- conversion of adsorbed CH2C(O)CHNCH2O and adsorbed oxygen into adsorbed CH2C(O)CHNCHO and adsorbed OH on Cu(111): rev-vdW-DF2 C-H distance in the transition state (breaking bond) 1.35 Å, H-O distance in the transition state (forming bond) 1.26 Å, magnitude of the transition state's imaginary frequency (rigid slab) 1489 cm-1, net Bader charge on the adsorbate in the transition state -1.89 e, zero-point correction to the forward barrier -0.17 eV
- isolated neutral Li–Ne atom pair, lowest electronic state found, unrestricted calculation: scalar-relativistic r2SCAN net number of unpaired spins (0.6 Å apart) 1, net number of unpaired spins (0.7 Å apart) 1, net number of unpaired spins (0.8 Å apart) 1, net number of unpaired spins (0.9 Å apart) 1, net number of unpaired spins (1 Å apart) 1, net number of unpaired spins (1.1 Å apart) 1
- beta-silicon nitride, Ga_Si defect, charge 0, spin 1/2, about Cs symmetry, nucleus: Ga with 4 N at 1.85 to 1.95 Å, part of the defect, 1.95 Å from the atom with the most spin: hybrid DFT (HSE06) (remark: the isotropic part lacks core polarization) isotropic ⁶⁹Ga hyperfine coupling a -58.1 MHz, axial ⁶⁹Ga hyperfine coupling b (A∥ = a + 2b) -1.85 MHz
- clean Mo(110) surface, surface Mo atom (bonded to 10 Mo, and to Br of the adsorbate; level with the adsorbate-free surface's top heavy atom; one of 4 alike) beside intact adsorbed HfBr4, adsorbed at an areal density of 0.89/nm²: PBEsol ΔSCF on r2SCAN+rVV10 geometries (remark: its lab check passed, but had no case like this; partly dissociated, with a bond stretched by over 18%) core-level Mo 3d5/2 binding energy (from the Fermi level, calibrated to one measured line) 227.68 eV, core-level Mo 3d5/2 binding-energy shift (relative to the substrate's own line) -0.22 eV
- low-density a-InGaZnO4 model with ρ = 5.53 g·cm⁻³, In atom (bonded to 5 O; 3.64 Å from the defect) at an O vacancy holding one H (charge +1; as H on metal; the missing O was bonded to 1 In and 2 Ga; nearest metals Ga at 1.8 Å, Ga at 1.8 Å, In at 2.2 Å, Zn at 3.4 Å and In at 3.4 Å): DFT (r2SCAN) (remark: not checked against measurements; a learned potential made the glass; without the cell's charged background, about 0.2 eV higher per unit of positive charge; with the core hole its sign may differ) initial-state In 1s binding-energy shift (relative to its element's mean in the defect-free film) -0.28 eV, initial-state In 1s binding-energy shift (relative to the same atom without the defect) 0.01 eV
- vacancy-compensated Ca-doped Hf0.5Zr0.5O2 in the antipolar Pbca structure, 3.12% Ca on cation sites, 1.56% V_O on O sites, lattice-matched to the polar phase's (111) plane under -3% biaxial strain, own minimum-energy orientation, cation disorder from a single Zr16Hf15CaO63 SQS: DFT (PBEsol) (remark: not checked against measurements) energy relative to the polar Pca21 film -21.6 meV per formula unit
- the gas-phase dissociative ionization e⁻ + WPhCl5 → WCl5⁺ + Ph + 2 e⁻: ωB97M-V//ωB97X-D3(BJ) (remark: not checked against measurements) thermochemical threshold energy at 0 K 10.08 eV
- gaseous ZrF2Cl⁻, anion of: chlorodifluorozirconium: ωB97M-V//ωB97X-D3(BJ) ground-state spin multiplicity 1
- (2×2)-O_hcp/Ru(0001) at θ_O = 0.25, O atom (in CO; bonded to C) of the adsorbed product of the step Ru(dmbd)(CO)3 → Ru(dmbd)(CO)2* + CO* (dmbd = 2,3-dimethylbutadiene), adsorbed at an areal density of 0.99/nm²: r2SCAN ΔSCF on r2SCAN+rVV10 geometries (remark: not checked against measurements; the product may have lower forms) core-level O 1s binding-energy shift (relative to O bonded to C in gaseous Ru(dmbd)(CO)3, after adding the adsorbate-free surface's work function) -2.03 eV, initial-state part of the O 1s shift (relative to O bonded to C in gaseous Ru(dmbd)(CO)3, after adding the adsorbate-free surface's work function) 0.36 eV, final-state (screening) part of the O 1s shift (relative to O bonded to C in gaseous Ru(dmbd)(CO)3, after adding the adsorbate-free surface's work function) -2.39 eV
- TiN(100) (bare) versus OH-terminated a-SiO2 at 4.1 per nm², initial uptake of bis(cyclopentadienyl)ruthenium after the inhibitor ethanol (100 Pa; a layer with a one-molecule gap in each cell wherever it stays), precursor pressure of 10 Pa: transition-state theory on rev-vdW-DF2//r2SCAN+rVV10 (no better than guessing on published processes) (remark: this method missed its lab check on sticking probabilities; first steps on ideal surfaces, not a film's selectivity; one patch of a glass that a learned potential made; the limits are for a further step that takes 1 s or no time; the slab has a lower form; this approach missed its lab check on selectivity; uptake on TiN(100) may be too low) lower limit of log10 of the uptake rate on TiN(100) over that on SiO2 (150 °C) -19.6, lower limit of log10 of the uptake rate on TiN(100) over that on SiO2 (250 °C) -19.1, lower limit of log10 of the uptake rate on TiN(100) over that on SiO2 (350 °C) -18.6, upper limit of log10 of the uptake rate on TiN(100) over that on SiO2 (150 °C) -7.8, upper limit of log10 of the uptake rate on TiN(100) over that on SiO2 (250 °C) -7.1, upper limit of log10 of the uptake rate on TiN(100) over that on SiO2 (350 °C) -6.6
- bare Si(100), with buckled dimers (p(2×2)), reaction InMe3 → InMe2* + Me* (dissociative adsorption), simulation box cross-sectional area: 1.18 nm2: r2SCAN+rVV10 (remark: its k-points omit Γ, so the gap may be too wide) calculated gap of the thin slab with its surface states (before the step) 0.44 eV, calculated gap of the thin slab with its surface states (with the products adsorbed) 0.62 eV
- near-interfacial V_O in an amorphous Al2O3/InGaZn4O7 bilayer, both layers amorphous, distance to interface 1 = 1.9 Å, in a-Al2O3, Al coordination number 4, E_F − E_VBM(a-InGaZn4O7) = 0, μ from the O2 molecule: hybrid DFT (HSE06) (remark: one site in one model; not converged with the cell's size; a lower structure may be missing; not checked against measurements) formation energy (charge +2) -1.95 eV